Calculated properties

formula	space group	case	method	remark	result
Ti2RhPtCu2Al2	P-4m2	Ag substituting for Pt, 1 in 4	BEEF-vdW	-	average DOS within approximately ±0.4 eV of the Fermi level 0.547 states/eV per atom
Cs2Na4CuAgO4	Cmmm, No. 65	-	MACE-MPA-0+D3(BJ) (machine-learned potential)	-	volume per atom 18.2 Å3/atom
Ca5SbP2	I4/mcm	neutral Sb-on-Ca antisite (3-fold site), 32-atom cell, from the pure elements	DFT-LDA	doubtful: it includes the strain energy of another functional's geometry	defect formation enthalpy ΔH_f 1.74 eV
ThSi2-type YSi2	I41/amd	Ag substituting for Si, 25% Ag	r2SCAN-L	-	average DOS within approximately ±0.4 eV of the Fermi level 0.349 states/eV per atom
BaMgAsH	P3m1	-	mBEEF	-	volume per atom 22.9 Å3/atom
Ag2Zn2AlGaTe6	P1, No. 1	-	hybrid DFT (HSE06)	-	lattice parameter along the a axis 4.361 angstrom; lattice constant b 6.325 angstrom; cell parameter along the c axis 7.625 angstrom; volumetric mass density 5.524 g/cc; mean nearest-neighbour distance 2.645 angstrom; mean interatomic distance between gallium and its 4 nearest neighbouring atoms 2.654 angstrom
CaLa4Zn5 (110) surface	P4/mmm, No. 123	film 5.2 angstroms in thickness	r2SCAN+SOC	-	WF 2.82 eV
Ba3In5	P6_3/mmc, No. 194	Zn replacing In (Zn_In) (3-fold site), 1/20 substitution	DFT (r2SCAN)	-	substitution energy 0.71 eV
Sr7Au3	P63mc	-	mBEEF	-	average DOS within approximately ±0.4 eV of the Fermi level 0.795 states/eV per atom
Li4RuH6	R-3c, No. 167	neutral vacancy on the Ru sublattice (V_Ru), 44-atom simulation cell, with respect to the elemental phases	DFT (r2SCAN)	-	defect formation enthalpy ΔH_f 6.58 eV
Pb3GeSe4	Pm, No. 6	-	rVV10	-	volume per atom 30.9 Å3/atom
ScSe2	-	Ti replacing Sc (Ti_Sc) in a sheet, 1/12 substitution	hybrid DFT (HSE06)	-	substitution energy 1.68 eV